Zr2As3Se (P4mm), neutral Zr vacancy (next to 8 As and 1 Se), 24-atom cell, from the pure elements by GGA-PBEsol -> formation energy 4.41 eV
ordered Hf0.5Ti0.5Si2 (Amm2, no. 38), neutral Ti antisite on the Si site (Ti_Si) (site 4 of 4), 30-atom cell, from the pure elements by PET-MAD-S 1.6 (machine-learned potential) -> formation energy 1.16 eV
TiIrSi (Pnma, no. 62), neutral Si antisite on the Ir site (Si_Ir), 24-atom cell, from the pure elements by GGA-PBE (remark: doubtful: it includes the strain energy of another functional's geometry) -> formation energy 1.70 eV
NaCl-type caesium chloride, neutral vacancy on the Cl sublattice (V_Cl), 32-atom cell, Cs-rich by GGA-PBEsol -> formation energy 0.32 eV
Au2InGa2 (P63/mmc, no. 194), neutral vacancy on the Ga sublattice (V_Ga), 30-atom cell, from the pure elements by GGA-PBE -> formation energy 0.87 eV
rhombohedral graphite (carbon), neutral interstitial H (H_i), under -0.75% of biaxial strain in the (0001) plane, 32-atom cell, from the pure elements by r²SCAN (remark: doubtful: it includes the strain energy of another functional's geometry) -> formation energy 1.66 eV
ordered In0.25Al0.75N (P3m1, no. 156), neutral vacancy on the In sublattice (V_In), 32-atom cell, from the pure elements by GGA-PBE (remark: doubtful: it includes the strain energy of another functional's geometry) -> formation energy 4.81 eV
Ba2ZrNbO6 (P4/mmm), neutral Ba vacancy, 30-atom cell, from the pure elements by r²SCAN -> formation energy 3.02 eV
GeSb2Se4, neutral Se antisite on the Ge site (Se_Ge) in a sheet, 28-atom cell, from the pure elements by r²SCAN (remark: doubtful: it includes the strain energy of another functional's geometry) -> formation energy 1.08 eV
ordered Li6W0.5Mo0.5N4 (P-4m2, no. 115), neutral vacancy on the Li sublattice (V_Li) (site 1 of 4), 44-atom cell, from the pure elements by PET-OMat-S (machine-learned potential) -> formation energy 2.35 eV
ordered CuGa0.5Al0.5S2 (I-4, no. 82), neutral Cu antisite on the Ga site (Cu_Ga), 32-atom cell, from the pure elements by MACE-MPA-0+D3(BJ) (machine-learned potential) -> formation energy 1.43 eV
TiMo2ReS8 (Pmm2, no. 25), neutral vacancy on the S sublattice (V_S) (next to 1 Mo and 2 Ti), 24-atom cell, from the pure elements by MACE-MPA-0 (machine-learned potential) (remark: doubtful: it includes the strain energy of another functional's geometry) -> formation energy 1.77 eV
Pb3SSeTe (P3m1, no. 156), neutral interstitial Cu (Cu_i), 24-atom cell, from the pure elements by PET-OMat-S (machine-learned potential) -> formation energy 0.82 eV
Y2O2Te (I4/mmm), neutral Te vacancy, 25-atom cell, from the pure elements by LDA (remark: doubtful: it includes the strain energy of another functional's geometry) -> formation energy 3.59 eV
HfGeO4 (Cmmm), neutral Li interstitial, 24-atom cell, from the pure elements by GGA-PBE -> formation energy -0.53 eV
PtPdSi (P31m, no. 157), neutral vacancy on the Si sublattice (V_Si) (next to 6 Pd and 3 Pt), 27-atom cell, from the pure elements by BLYP (remark: doubtful: it includes the strain energy of another functional's geometry) -> formation energy 1.45 eV